## CaBiSbTiO6 in R3
PBEsol+U results
remark: doubtful: the cell and its end members may not have kept one structure
ΔH$_{mix}$ relative to CaBi$_{2}$TiO$_{6}$ (R3) and CaSb$_{2}$TiO$_{6}$ (R3): 9.558 meV/atom